Crystal  System  Theory  Remark  Electron energy at the peak of the ionisation cross section [eV]
gaseous CCl2  name: dichloromethylene  binary-encounter-Bethe (BEB) theory on G0W0 levels//ωB97X-D3(BJ)  not checked against measurements  71
gaseous Ga(PH3)  name: (phosphine)gallium  binary-encounter-Bethe (BEB) theory on G0W0 levels//ωB97X-D3(BJ)  not checked against measurements  54
gaseous Si(OH)  name: hydroxosilicon  binary-encounter-Bethe (BEB) theory on G0W0 levels//ωB97X-D3(BJ)  not checked against measurements  63
gaseous BN  name: boron mononitride  binary-encounter-Bethe (BEB) theory on G0W0 levels//ωB97X-D3(BJ)  not checked against measurements  75
gaseous NOI  name: iodooxonitrogen  binary-encounter-Bethe (BEB) theory on G0W0 levels//ωB97X-D3(BJ)  not checked against measurements  66
gaseous SiMe(NMe2)3  name: tris(dimethylamino)(methyl)silane  binary-encounter-Bethe (BEB) theory on G0W0 levels//ωB97X-D3(BJ)  not checked against measurements  72
gaseous Sn(NH2)  name: amidotin  binary-encounter-Bethe (BEB) theory on G0W0 levels//ωB97X-D3(BJ)  not checked against measurements  54
gaseous LiMe  name: methyllithium  binary-encounter-Bethe (BEB) theory on G0W0 levels//ωB97X-D3(BJ)  not checked against measurements  54